Computed values

WC run on GaAlO3 in R3m, +0.8% biaxial strain in the (11-20) plane finished: average electron effective mass = 0.28 m₀